- ordered CsPbCl₁.₅Br₁.₅ (Pmmm): DFT-PBEsol volume 38.0 Å³ per atom